DFT results

DFT-r2SCAN predicts that silicon-site platinum in nickel disilicide (NiSi2) in No. 225 (remark: the real crystal may never be dilute in its defects) has a ΔV_rel, 192-site supercell of -1.3 Å³, a d_min(defect–Ni) of 2.57 angstrom and a Q_Bader(Pt), defect atom of -0.98 e.
DFT-HSE06 predicts that nitrogen at a substitutional site paired with hydrogen at an interstitial site in elemental silicon (Si) (minimum-energy configuration at every charge state) has a relaxation volume in charge state 0 of -13.9 Å³, a dE_f/dε for biaxial strain in the (001) plane, tension positive, q = 0 of 107 meV/%, a lowest slope of formation energy vs. tensile strain among defect orientations, uniaxial stress along [110], charge 0 of -36 meV/% and a highest slope of formation energy vs. tensile strain among defect orientations, uniaxial stress along [110], charge 0 of 135 meV/%.